BaCaO2 (Pnma), interstitial Ca, in the growth that favours it most by r²SCAN with HSE06 band edges (remark: further charges may be stable) → defect formation energy E^f for a mid-gap Fermi level 1.87 eV
cubic NiCo4S8 (F-43m) by r²SCAN + SOC → anisotropy constant K -0.046 MJ/m³, E_MAE -0.058 meV per magnetic atom
Bi2Se3/WS2 bilayer by HSE06 with a spin-orbit shift → calculated band gap of WS2 2.044 eV, calculated band gap of Bi2Se3 0.792 eV
monoclinic ZnSiO3 pyroxene, Zn-site vacancy (V(Zn)), site 4e at 0 0.77 0.25 by r²SCAN with HSE06 band edges → (2+/3+) level relative to the valence band maximum 0.16 eV, (2+/3+) level's depth below the conduction band minimum 5.39 eV
monoclinic Rb6AuBr3Cl2 (C2/m), Au-197 Mossbauer data by r²SCAN+rVV10 → gold quadrupole splitting Δ 0.14 mm/s, EFG tensor eigenvalue Vzz for Au 1.30 ×10²¹ V/m², EFG asymmetry parameter η at the Au site 0.50
orthorhombic V12IrGa3 (Pmmm) by r2SCAN → EFG tensor eigenvalue Vzz for Ir 2.41 ×10²¹ V/m², EFG asymmetry parameter η at the Ir site 0.19, magnitude of CQ(Ir) 47.5 MHz, position of the highest-frequency peak in the iridium NQR spectrum 23.9 MHz
V2Rh3Pd3 (Pmmm) by r2SCAN → mean spins by Hirshfeld partitioning (V) 1.17 μB
cubic TiCoRuSn (F-43m) by r²SCAN + SOC → Ru orbital moment for magnetization along the c axis 0.008 μB, orbital moment μL of Ru for spins parallel to the a axis 0.007 μB
rhombohedral BiSb3Te6 (R3m) by r²SCAN + SOC (remark: The undoped crystal's own electrons and holes change the coefficient by 10 μV/K or more up to 10¹⁹ per cm³ at 300 K, up to 10¹⁹ at 600 K and up to 10²⁰ at 900 K, and the second set's often at heavier doping and lower temperature too. Those values hang on the gap, and on giving electrons and holes the same relaxation time. r2SCAN usually makes a gap too narrow. HSE06 gives these bands a gap of 0.13 eV) → intrinsic Seebeck coefficient along the a axis at 900 K 25 μV K⁻¹, intrinsic Seebeck coefficient along the c axis at 300 K 290 μV K⁻¹, intrinsic Seebeck coefficient along the c axis at 600 K 241 μV K⁻¹, intrinsic Seebeck coefficient along the c axis at 900 K 195 μV K⁻¹
hexagonal WTe2 (P-6m2), holes in the valence band by HSE06 + SOC → maximum power factor divided by relaxation time at 300 K 6.1 ×10¹⁰ W/(m K² s), maximum power factor divided by relaxation time at 600 K 12 ×10¹⁰ W/(m K² s), maximum power factor divided by relaxation time at 900 K 18 ×10¹⁰ W/(m K² s)
cubic CdS (F-43m), Cr in an interstitial position (Cr(i)) by DD-RSH-CAM (remark: further charges may be stable) → (1+/2+) level relative to the valence band maximum 1.77 eV, (1+/2+) level's depth below the conduction band minimum 0.92 eV
tetragonal Ti4Nb3Bi (P4/mmm) by r2SCAN (remark: The state that began with all its spins parallel has lost its moments, and lies 31 meV per spin above this order in r2SCAN, which is far less than parallel spins do in the model. So its spins don't follow the model, and none of these values can be relied on) → Weiss temperature -198 K